Calculated properties

When the reaction Ir(CH2CHCH2)3* → Ir(CH2CHCH2)2(CH2CHCH)* + H* on Ir(111) precovered with 5.6 CO per nm² (1.61 nm² cell) is calculated with harmonic transition-state theory on optB88-vdW//rev-vdW-DF2 (remark: the same calculation in rev-vdW-DF2 missed its lab check on clean surfaces' barriers; the barrier may be too high, as the path starts above the reactants' lowest state; may be too fast, as any rise to the separated fragments isn't counted), the log10 of the rate constant of the forward reaction in s⁻¹ at 200 °C is 4.6, the log10 of the rate constant of the forward reaction in s⁻¹ at 300 °C is 6.0 and the log10 of the rate constant of the forward reaction in s⁻¹ at 400 °C is 7.0.
When an O atom (neighbours Ga at 1.83 Å (which has 4 O), Ga at 1.91 Å (4 O), Zn at 2.00 Å (5 O); 2.59 Å from the defect) at an O vacancy (charge 0; the missing O was bonded to 3 Ga; nearest metals Ga at 1.5 Å, Ga at 1.8 Å, Ga at 2.4 Å, Zn at 3.2 Å and Ga at 3.5 Å) in amorphous gallium zinc oxide with an atomic Ga:Zn ratio of 5:1 is calculated with HSE06 ΔSCF on r2SCAN geometries (remark: not checked against measurements; a learned potential made the glass), the O 1s binding energy relative to the average for oxygen in the defect-free film is 0.29 eV.
When the reaction MoH2(EtCp)2* → MoH2(cyclo[C(CHCH3)CHCHCHCH])(EtCp)* + H* on Mo(110) precovered with 9.1 H per nm² (periodic surface cell of 1.75 square nanometres) is calculated with rev-vdW-DF2, the r(C···H) of the scissile bond in the transition structure is 1.59 Å, the transition-state imaginary-mode wavenumber with immobile slab atoms, sign dropped is 998 1/cm, the total net Bader charge of the adsorbed species in the TS geometry is -1.55 e and the ZPE correction to Ea,fwd is -0.16 eV.
We ran r2SCAN on r2SCAN+rVV10 geometries on an I atom (bonded to Hf, and to Hf of the surface; I-Hf 2.95 Å, I-surface Hf 3.03 Å) of intact adsorbed HfI4 on pristine monoclinic HfO2(-111) (adsorption density 0.76 nm⁻²) and found that its net Bader charge of the iodine atom in the ground state is -0.57 e, its QTAIM charge of I in the presence of the core hole, including the hole's charge is 0.06 e and its adsorbate's uptake of Bader electrons in response to core ionisation (overstates the charge transfer) is 0.21.
When S diffusion along the Σ9 (114)[1-10] symmetric tilt grain boundary in fcc Cu is calculated with r²SCAN (remark: this method missed its lab check), the energy difference between substitutional S and the most stable state of S there is 0.00 eV, the substitutional sulfur–copper vacancy pair energy relative to the most stable sulfur state there is 0.49 eV and the energy penalty for S as an interstitial or interstitialcy relative to its most stable state there is 0.87 eV.
When the transition state of the gas-phase oxidative addition Pt(CH3)2(CO) + CH3OH → PtH(CH3O)(CH3)2(CO) (singlet path) is calculated with ωB97X-D3(BJ), the imaginary frequency magnitude is 817 1/cm and the Hirshfeld partial charge summed over the first reactant's atoms is 0.21 e.
When a C atom (in C8H24N4Ta; bonded to 3 H and N; one of 8 alike) of the adsorbed product of the step O-H* + Ta(NMe2)5 → O-Ta(NMe2)4* + HNMe2 on hydroxylated anatase TiO2(001) surface (4.7 terminal OH/nm²) (adsorption density 0.78 nm⁻²) is calculated with PBEsol ΔSCF on r2SCAN+rVV10 geometries (remark: not checked against measurements; the real surface's full reconstruction is left out; the product may have lower forms), the C 1s XPS binding-energy shift relative to C bonded to 3 H and N in gas-phase pentakis(dimethylamino)tantalum is 0.58 eV.
When the Ti_Si–Si_C center in 4H-silicon carbide (4H polytype, charge +3, spin 1/2, on the quasi-cubic site of C and the quasi-cubic site of Si, about Cs symmetry, nucleus: Si with 3 C at 1.87 to 1.91 Å, 2.65 Å from the atom with the most spin, mean of 2 alike) is calculated with PBEsol on HSE06 geometries (remark: the ground state is unsure), the site spin magnetisation (Voronoi-cell integration) is 0.104 electrons.
We ran r²SCAN on a Ga atom (bonded to 5 O; to 4 O without the defect; 3.64 Å from the defect) at an O vacancy holding one H (charge -1; as H on metal; the missing O was bonded to 3 Ga; nearest metals Ga at 1.4 Å, Ga at 1.5 Å, Ga at 2.6 Å, Ga at 2.8 Å and Ga at 3.4 Å) in amorphous Ga2O3 (remark: not checked against measurements; a learned potential made the glass; the structure isn't a minimum in HSE06; metals trap two of the electrons; without the cell's charged background, about 0.2 eV higher per unit of positive charge; with the core hole its sign may differ) and found that its Ga 1s XPS binding energy shift (initial-state approximation) referenced to the mean of all Ga sites in the defect-free film is -0.47 eV and its initial-state Ga 1s core-level binding energy shift relative to the same atom in the defect-free structure is -0.32 eV.
We ran r2SCAN+rVV10 on a free-standing (001) film of 12 cation layers cut from polar orthorhombic (Pca21) ZrO2 (polar axis c, with 1 × (OH⁻ added on the positive face and H⁺ added on the negative face) per 27 Å² cell) (remark: not checked against measurements; rough, as the bare film leaves this phase) and found that its total-energy change per pair of compensating surface charges, relative to the bare film, with H2O consumed (negative if favored) is -1.664 eV.
We ran optB88-vdW//rev-vdW-DF2 on Si2H6* + F* → SiH3SiH2* + HF* on the Si-terminated HfSi(210) surface (b < c < a) (remark: the same calculation in rev-vdW-DF2 missed its lab check; an adsorbate has partly split; only an estimate, as no saddle converged) and found that its activation energy relative to the separately adsorbed reactants is 1.72 eV.
When a single Na adatom on Pt(100) is calculated with transition-state theory on RPBE with r2SCAN+rVV10's prefactor (remark: the same calculation in r2SCAN+rVV10 missed its lab check on barriers), the single-path hopping rate in the most favorable direction at 25 °C is 3.9e+09 s⁻¹, the single-path hopping rate in the most favorable direction at 100 °C is 1.4e+10 s⁻¹ and the single-path hopping rate in the most favorable direction at 250 °C is 6.3e+10 s⁻¹.
When an In atom (with a share of the trapped electrons; neighbours O at 2.11, 2.11 and 2.18 Å; nearest metal Zn at 2.90 Å; 1.37 Å from the defect) at an O vacancy (charge 0; the missing O was bonded to 2 In and 2 Zn; nearest metals In at 1.4 Å, Zn at 1.7 Å, In at 2.6 Å, Zn at 2.7 Å and Zn at 3.0 Å) in amorphous indium zinc oxide with an atomic In:Zn ratio of 1:1 is calculated with LAK on r2SCAN geometries (remark: such values missed their lab check, which had only other elements; a learned potential made the glass; it may ionize in a larger cell), the ¹¹⁵In C_Q is 388 MHz and the quadrupolar asymmetry is 0.21.
We ran PBEsol ΔSCF on r2SCAN+rVV10 geometries on a C atom (bonded to H, N and C, and to Ta of the surface; C-N 1.45 Å, C-C 1.50 Å, C-surface Ta 2.35 Å) of intact adsorbed pyridine on bare (110)-oriented tantalum surface (adsorption density 0.81 nm⁻²) (remark: not checked against measurements) and found that its core-level C 1s binding-energy shift (relative to C bonded to H, N and C in gaseous pyridine, after adding the adsorbate-free surface's work function) is -1.70 eV.
When an In atom (neighbours O at 2.09, 2.19, 2.21, 2.32, 2.34 and 2.37 Å; nearest metal Ga at 3.02 Å; 4.75 Å from the defect) at an O vacancy holding one H (charge 0; as H on metal; the missing O was bonded to 2 In, 1 Ga and 1 Zn; nearest metals In at 1.9 Å, In at 2.5 Å, Zn at 2.6 Å, Ga at 2.9 Å and Zn at 3.4 Å) in low-density a-InGaZnO4 (ρ = 4.75 g/cm³) is calculated with HSE06 on r2SCAN geometries (remark: a learned potential made the glass; it may ionize in a larger cell; this form is never the stable one in HSE06), the l = 0 component of the spin population in the atom's PAW augmentation sphere is 0.008 electrons, the p contribution to the atom's net spin in its projector augmented-wave (PAW) sphere is 0.001 electrons and the d spin density integrated over the atom's PAW sphere is 0.000 electrons.
When those unreacted O-H bonds that were held in place (5 per cell) around the step O-SiMe3* + SiH(NMe2)3 → O-SiH(NMe2)2* + SiMe3(NMe2) (earlier: SiMe3(NMe2) binds at O-H and loses NMe2 as HNMe2) on hydroxylated (101) face of α-cristobalite SiO2 with 4.9 OH nm⁻² present as single silanols (slab model with a cell area of 1.6 nm²) is calculated with finite-field PBEsol (remark: not checked against measurements; the product may have lower forms; each bond is taken as a local mode), the combined infrared band strength of their stretches following the step, for polarisation normal to the surface is 18 km/mol.
When the interstitial-interstitial C–O complex in rhodium (Rh) (space group Fm-3m) (supercell of 108 sites, d(C–O) = 2.24 Å, 3 host neighbors in common, CN(C–Rh) = 6, CN(O–Rh) = 4) is calculated with PBEsol on rescaled r2SCAN geometries (remark: not checked against measurements; may not be converged with the cell's size), the Eb (positive if bound) is -1.401 eV.
We ran LAK on r2SCAN geometries on an O atom (bonded to 2 Ga and 2 Zn; to 2 Ga and 1 Zn without the defect; 3.30 Å from the defect) at interstitial H (charge +1; as a hydroxyl; nearest metals Ga at 2.4 Å, Zn at 2.6 Å, Zn at 2.6 Å, Ga at 2.6 Å and Zn at 2.7 Å) in amorphous Ga-Zn oxide (Ga:Zn = 1:1) (remark: such values missed their lab check; a learned potential made the glass) and found that its ¹⁷O QCC (C_Q) is 3.15 MHz.
When SiH2CH3 adsorbed on a silicon-terminated Mo3Si(110) slab precovered with 7.4 bromine atoms per nm² (periodic surface cell of 1.35 square nanometres) is calculated with r2SCAN+rVV10//rev-vdW-DF2 (remark: the same calculation in rev-vdW-DF2 missed its lab check on clean surfaces), the E_form (ref. CH4(g), SiH4(g), H2(g)) is 0.39 eV and the change in adsorbate binding energy from the clean surface (positive = weakened, negative = strengthened) is 1.58 eV.
When the H_i–Si_La center in hexagonal lanthanum oxide (space group P-3m1) (charge +1, spin 1/2, about C1 symmetry, nucleus: La with 7 O at 2.40 to 2.85 Å, 3.84 Å from the atom with the most spin) is calculated with HSE06 (remark: this charge is never the stable one; probably depends on the cell's size), the site spin magnetisation (Voronoi-cell integration) is 0.130 electrons, the local s-channel spin population (PAW-sphere projection) is 0.002 electrons, the l = 1 component of the spin population in the atom's PAW sphere is 0.006 electrons, the d-projected spin magnetization within the atom's PAW sphere is 0.048 electrons and the Nf↑ − Nf↓ in the atom's PAW sphere is 0.011 electrons.
We ran binary-encounter-Bethe (BEB) theory on G0W0 levels//ωB97X-D3(BJ) on gaseous WH4 (name: tungsten tetrahydride) (remark: not checked against measurements) and found that its total electron ionization cross section at 10 eV is 0.160 Å², its total electron ionization cross section at 12 eV is 0.511 Å², its total electron ionization cross section at 15 eV is 2.00 Å², its total electron ionization cross section at 20 eV is 4.16 Å², its total electron ionization cross section at 30 eV is 6.53 Å² and its total electron ionization cross section at 50 eV is 7.87 Å².
When an H atom (neighbours Zn at 1.57 Å (which has 3 O), In at 1.95 Å (4 O); nearest O at 2.34 and 2.54 Å) at an O vacancy with one H 3.6 Å away (charge 0; as H on metal; the missing O was bonded to 2 In and 2 Zn; the metals nearest to the vacant site are In at 1.9 Å, In at 2.2 Å, Zn at 2.3 Å, Zn at 2.5 Å and In at 3.5 Å) in amorphous In-Ga-Zn-O (In:Ga:Zn = 1:1:4) is calculated with r²SCAN (remark: a learned potential made the glass; it may ionize in a larger cell; this form is never the stable one in HSE06), the l = 0 component of the spin population in the atom's PAW augmentation sphere is 0.002 electrons.
We ran ωB97M-V/SMD//B3LYP-D4 on the second transition state in the aqueous oxidation of the Si-Ge bond of SiH(GeH3)(OH)-GeH3 (a cluster model of SiGe) by H2O2 with NH3 (3 further explicit waters, etchant at 1 mol/L, its parts already together, multistep oxidation; at this point: Ge-O forms, Si-Ge breaks, O-O breaks and H transfer) and found that its Wiberg bond order (WBO) of the silicon–germanium bond to the leaving group is 0.63, its q_IAO(central Si) is 0.98 e and its IAO charge on the leaving Ge is 0.08 e.
We ran r2SCAN molecular dynamics on one impact of a neutral 25 eV Ar atom on initially bare W(110), after adding 14.2 F per nm² (incident along the normal, aimed at a point 0.1 Å from the middle of the widest gap between the top atoms, on a line that passes 1.92 Å from F 1.6 Å above the top and 1.74 Å from F 1.2 Å above the top, slab at 0 K) (remark: not checked against measurements; one trajectory, not a mean) and found that its E_kin(reflected Ar) is 8.98 eV, its E_f/Ei of the scattered Ar is 35.9 %, its angle of emergence of the backscattered Ar from the normal is 11 ° and its Ar scattering angle on reflection (0 = undeflected) is 169 °.